formula  symmetry  functional  remark  formation energy referenced to the Cmme phases of GeSi3 and CSi3 [meV per atom]
GeCSi6  Cmm2  GFN1-xTB (tight binding)  doubtful: the cell and its end members may not have kept one structure  -24.98